Calculated properties

Within DFT (r2SCAN), TiSi2-type titanium digermanide (+2% biaxial strain in the (100) plane, other dimensions held) (remark: without LO-TO splitting) is found to have a highest Γ-point phonon frequency of 279 cm^-1.
Within SevenNet-l3i5 (machine-learned potential), CaInFeF6 (P312) (remark: without LO-TO splitting) is found to have a highest Γ-point phonon frequency of 457 cm^-1.
Within DFT (PBEsol), AlGaNP (R3m, #160) (-1% biaxial strain in the (0001) plane) (remark: without LO-TO splitting) is found to have a highest Γ-point phonon frequency of 667 cm^-1.
Within DFT (PBEsol), NiSbO2 (C2221, #20) (+3% uniaxial strain along [100], other dimensions held) (remark: without LO-TO splitting) is found to have a highest Γ-point phonon frequency of 519 cm^-1.
Hg3Be2Se5 (R3m) was studied in DFT (PBEsol) (remark: without LO-TO splitting), where its highest Γ-point phonon frequency equals 545 cm^-1.
In3BP4 (P-4m2, #115) was studied in DFT (r2SCAN) (remark: without LO-TO splitting), where its highest Γ-point phonon frequency equals 597 cm^-1.
Ag4Co (I4/m) was studied in DFT (PBEsol) (remark: without LO-TO splitting), where its highest Γ-point phonon frequency equals 209 cm^-1.
LiPd7 (Fm-3m, #225) was studied in DFT (PBEsol) (remark: without LO-TO splitting), where its highest Γ-point phonon frequency equals 345 cm^-1.